DFT results

| Crystal | Case | Method | Remark | Result |
|---|---|---|---|---|
| TiN(100) (clean surface) | reaction BuCCH → C6H10* (in which its C bonds to the surface's N; BuCCH = 1-hexyne), 1.16 nm² periodic slab model | r²SCAN+rVV10 | this method missed its lab check on barriers | activation energy from the adsorbed state 0.94 eV; E<sub>TS</sub> − E(separated reactants) -0.24 eV |
| clean (110) surface of tungsten | reaction iPrOH → C3H7O* + H* (by C-H scission; iPrOH = isopropanol), 1.13 nm² periodic slab model | optB88-vdW//r²SCAN+rVV10 | r2SCAN+rVV10 missed its lab check on barriers; a lower path may exist | activation energy from the adsorbed state 0.77 eV; E<sub>TS</sub> − E(separated reactants) -0.32 eV |
| clean (110) surface of molybdenum | reaction C6H5* + H2 → C6H6 + H* at a full inhibitor layer of benzenethiol (bound by PhSH → C6H5* + S* + ½ H2; 2.0 per nm²), 1.54 nm² periodic slab model | RPBE//r²SCAN+rVV10 | r2SCAN+rVV10 missed its lab check on layers' densities and losses; a lower path may exist; the saddle may be that of another motion | activation energy from the adsorbed state 0.43 eV; E<sub>TS</sub> − E(separated reactants) 0.48 eV; maximum activation energy from any minimum along the reaction path 0.70 eV |
| β-Si<sub>3</sub>N<sub>4</sub>(0001) substrate with reactive-site densities of 6.0 NH<sub>2</sub>/nm² and 6.0 NH/nm² | reaction N-InMe2* + NH3 + NH3 → N-InMe(NH2)* + CH4 + NH3 (co-reactant's ligand exchange; following N-H* + InMe3 → N-InMe2* + CH4; the grafted In is bonded to one N and two NH2 of the surface), 1.50 nm² simulation cell | rev-vdW-DF2//r²SCAN+rVV10 | r2SCAN+rVV10 missed its lab check on barriers | activation barrier relative to the adsorbed state 1.35 eV; saddle-point energy relative to the separated reactants 0.61 eV; ΔE‡_rev (adsorbed products) 1.78 eV |
| clean (111) surface of copper | reaction C2H5S* → C2H5* + S* at a full inhibitor layer of ethanethiol (bound by EtSH → C2H5S* + ½ H2; 6.1 per nm²), 1.48 nm² periodic slab model | rev-vdW-DF2//r²SCAN+rVV10 | r2SCAN+rVV10 missed its lab check on layers' densities and losses; a higher saddle may lie on the way; a surface atom is also pulled from its site | E<sub>a</sub> 1.14 eV |
| amorphous hydrogenated silicon carbonitride (a-SiCN:H) containing 21 at.% hydrogen (Si<sub>46</sub>N<sub>32</sub>C<sub>26</sub>H<sub>28</sub> model) | reaction Si-C + NH3 → Si-NH2 + H-C of one molecule with one Si-C bond, scission of a representative 1.9 Å bond, with 2 N and 2 C around the attacked silicon and 2 H and 2 Si around the leaving carbon, whose other bonds lie 107°, 110° and 112° from it | rev-vdW-DF2 on r²SCAN+rVV10 geometries | barely checked against measurements; the glass is a bond-switching model; other bonds change too; this glass's gap and easiest reactions may be those of defects; probably about 0.2 eV too low, to judge by coupled cluster on molecules; the highest of 2 saddles; includes the molecule's move from another atom, where it may react more easily; a higher saddle may lie on the way | activation energy E<sub>a</sub> from the lowest-energy pre-reaction state at the bond 0.81 eV |
| H-covered Si(110) with one adatom bound to each topmost Si | etch step (*Si)(*SiH)2SiH + H2O(g) → (*Si)(*SiH)SiH(OH) + *SiH2 (H2O breaking the Si-Si chain bond), lateral cell size: 1.25 nm² | HSE06-D3(BJ)//r²SCAN+rVV10 with a CCSD(T) cluster correction | r2SCAN+rVV10 missed its lab check on barriers | activation barrier relative to the adsorbed reactants 2.07 eV; relative TS energy (separated reactants = 0) 1.95 eV; reverse activation barrier 1.73 eV; overall activation energy (maximum energy increase from any state to any subsequent state) 2.07 eV |
| GaN(0001) with co-adsorbed H on surrounding sites | reaction GaCH3(g) + NH2* → NH(GaH(CH3))* (insertion in a surface bond) at a surface Ga atom, H coverage of 3/4 monolayer, adjacent Ga-H group, surface supercell of 1.05 nm² | HSE06-D3(BJ)//r²SCAN+rVV10 | not checked against measurements; a higher saddle may lie on the way; the surface rearranged as it relaxed | activation barrier relative to the adsorbed state 2.64 eV; saddle-point energy relative to the separated reactants -0.47 eV; barrier for the reverse reaction 1.70 eV |
| H-covered InN(0001)-(2×2) surface with N adatoms | reaction H(g) + H* → H2(g) (abstraction by a radical) at a surface N adatom, 1.30 nm² simulation cell | rev-vdW-DF2//r²SCAN+rVV10 | r2SCAN+rVV10 missed its lab check on barriers | activation barrier relative to the adsorbed state 0.09 eV; saddle-point energy relative to the separated reactants 0.02 eV; ΔE‡_rev (adsorbed products) 0.11 eV; energetic span δE, max(E<sub>j</sub> − E<sub>i</sub>) with state j after state i, desorption included 0.09 eV |
| Si<sub>32</sub>P<sub>4</sub>O<sub>74</sub> supercell representing PSG with Si/P = 8 | reaction P=O + NH3 → P(NH2)-OH of one molecule with one P=O bond, at a 1.46 Å bond chosen as representative, where the P under attack has four O neighbors at 1.46, 1.55, 1.57 and 1.57 Å and the O of the double bond is bonded to 1 P | PBE0-D3(BJ) on r²SCAN+rVV10 geometries | barely checked against measurements; the glass is a bond-switching model; other bonds change too; probably about 0.2 eV too low, to judge by coupled cluster on molecules; includes the molecule's move from another atom, where it may react more easily | activation energy E<sub>a</sub> from the lowest-energy pre-reaction state at the bond 2.08 eV |
| clean CoO(100) slab | ligand transfer O* + SF4 → O-SF3* + F*, which hands F to a top Co atom (originally bonded to 5 O), in-plane supercell area: 1.42 nm2 | RPBE//r²SCAN+rVV10 | not checked against measurements; a higher saddle may lie on the way; a surface atom is also pulled from its site | activation barrier relative to the adsorbed state 1.10 eV |
| clean (0001) surface of cobalt | reaction WCl5 → WCl4* + Cl*, 0.84 nm² periodic slab model | r²SCAN+rVV10 | this method missed its lab check on barriers; its electronic state is in doubt | activation energy from the adsorbed state 0.14 eV |
| Ge(100)-2×1 with the dangling bond of every dimer atom saturated by one H | etch step (*Ge)2(*GeH)GeH + H2(g) → (*Ge)(*GeH)GeH2 + *GeH (H2 breaking the Ge-Ge back bond), lateral cell size: 1.28 nm² | r²SCAN+rVV10 | this method missed its lab check on barriers | activation barrier relative to the adsorbed reactants 2.58 eV; relative TS energy (separated reactants = 0) 2.53 eV; reverse activation barrier 1.76 eV; overall activation energy (maximum energy increase from any state to any subsequent state) 2.58 eV |
| a-Si<sub>2</sub>N<sub>2</sub>O (NH<sub>2</sub>: 1.7 nm⁻², OH: 3.4 nm⁻², NH: 3.4 nm⁻²) | reaction O-H* + HfCp(NMe2)3 → O-Hf(C5H5)(NMe2)2* + HNMe2 (HfCp(NMe2)3 = (cyclopentadienyl)tris(dimethylamido)hafnium), 1.18 nm² periodic slab model | ωB97M-V//r²SCAN+rVV10 | r2SCAN+rVV10 missed its lab check on barriers; its edge-sharing tetrahedra may be unusually reactive; one patch of a glass that a learned potential made; the slab has a lower form | activation energy from the adsorbed state 0.14 eV; E<sub>TS</sub> − E(separated reactants) -0.89 eV |
| 4H-SiC(000-1) with bilayer-height steps and H termination away from the reaction site | reaction SiH2(g) → SiH2* (addition to dangling bonds; the Si atom bridges the two sites) at two neighbouring atoms of a step's edge (bare Si and bare Si), 2.62 nm² simulation cell | r²SCAN+rVV10 | this method missed its lab check on barriers; a spin crossing wasn't calculated; the saddle may be that of another motion | activation barrier relative to the adsorbed state 0.02 eV; barrier for the reverse reaction 1.51 eV |
| AlN(0001), with NH2 on three in four of the top Al atoms and NH3 on the rest | reaction Mo(MeCp)(CO)2(NO) → Mo(MeCp)(CO)(NO)* + CO (Mo(MeCp)(CO)2(NO) = dicarbonyl(methylcyclopentadienyl)(nitrosyl)molybdenum), 1.00 nm² cell | ωB97M-V//r²SCAN+rVV10 | r2SCAN+rVV10 missed its lab check on barriers; the polar slab has an unscreened field | activation energy from the adsorbed state 1.50 eV; E<sub>TS</sub> − E(separated reactants) 0.74 eV |
| amorphous Al2O3 with 7.2 OH per nm², carrying the product of Mo(C6H6)2 → Mo(C6H6)* + C6H6 | reaction Mo(C6H6)* + H2 → MoH(C6H6)* + H* (with that H on an atom that held the fragment), 1.11 nm² cell | rev-vdW-DF2//r²SCAN+rVV10 | not checked against measurements; a lower path may exist; one patch of a glass that a learned potential made; the precursor's own reaction is doubtful; the saddle may be that of another motion; the slab has a lower form | activation energy from the adsorbed state 1.96 eV; E<sub>TS</sub> − E(separated reactants) 1.66 eV |
| amorphous SiO2 with 4.1 OH per nm² | reaction C2H3O2* + NH3 → AcOH + NH2* at a full inhibitor layer of acetic acid (bound by AcOH + OH* → C2H3O2* + H2O; 3.4 per nm²), 1.45 nm² cell | r²SCAN+rVV10 | this method missed its lab check on layers' densities and losses; a higher saddle may lie on the way; one patch of a glass that a learned potential made; the slab has a lower form | activation energy from the adsorbed state 0.77 eV; E<sub>TS</sub> − E(separated reactants) 0.24 eV |
| clean Si(001)-(2×1) | reaction Si3H8(g) → SiH(SiH3)2* + H* (dissociative adsorption; SiH(SiH3)2 goes to the Ge atom and H to the Si atom) at neighbouring atoms of two dimers in one row (bare Si and bare Ge), 2.36 nm² simulation cell | r²SCAN+rVV10 | this method missed its lab check on barriers; a state with two lone dangling bonds may have a lower, spin-polarized form | activation barrier relative to the adsorbed state 0.48 eV; saddle-point energy relative to the separated reactants -0.28 eV; barrier for the reverse reaction 1.87 eV; overall activation energy, largest rise from any state to a later one 0.48 eV |
| amorphous HfO2 with 6.7 OH per nm² | reaction O-H* + AlMe3 → O-AlMe2* + CH4 (AlMe3 = trimethylaluminium), 1.19 nm² cell | r²SCAN+rVV10 | this method missed its lab check on barriers; one patch of a glass that a learned potential made | activation energy from the adsorbed state 0.34 eV; E<sub>TS</sub> − E(separated reactants) -1.37 eV |
| a-TiO<sub>2</sub> with a surface OH coverage of 4.1 per nm² | reaction O-H* + Ru(EtCp)(NC4H4) → O-Ru(EtCp)* + pyrrole (Ru(EtCp)(NC4H4) = (ethylcyclopentadienyl)(pyrrolyl)ruthenium), 1.46 nm² periodic slab model | HSE06-D3(BJ)//r²SCAN+rVV10 | r2SCAN+rVV10 missed its lab check on barriers; one patch of a glass that a learned potential made | activation energy from the adsorbed state 1.09 eV; E<sub>TS</sub> − E(separated reactants) -0.82 eV |
| bare Ru(0001) | reaction MoCl5 → MoCl5* (between the inhibitors) at a full inhibitor layer of acetylacetone (enol) (bound by Hacac → C5H7O2* + ½ H2; 2.5 per nm²), 1.57 nm² cell | r²SCAN+rVV10 | not checked against measurements; the adsorbed precursor is ionized, so this holds only at about one per cell; the inhibitors move aside, over an unknown barrier; the top may be a constrained point on the way into the layer | activation energy from the adsorbed state 0.55 eV |
| fluorinated β-Ga2O3(010), with 2.9 terminal F and 8.7 bridging F per nm² | etch step HBr(g) → Br (on 1 Ga) + H (on 1 O) (HBr splitting its H-Br bond, starting over Ga and O), 1.37 nm² cell | r²SCAN+rVV10 | not checked against measurements; the surface is metastable, as it has a lower form | activation barrier relative to the adsorbed reactants 0.47 eV; relative TS energy (separated reactants = 0) -0.30 eV; reverse activation barrier 0.55 eV |
| OH-covered Cu<sub>2</sub>O(100) (5.6 bridging OH per nm²), a model for native Cu oxide | reaction HfCp2Cl2 → Hf(C5H5)2Cl* + Cl* (HfCp2Cl2 = dichlorobis(cyclopentadienyl)hafnium), 1.43 nm² periodic slab model | r²SCAN+rVV10 | this method missed its lab check on barriers | activation energy from the adsorbed state 0.28 eV; E<sub>TS</sub> − E(separated reactants) -0.99 eV |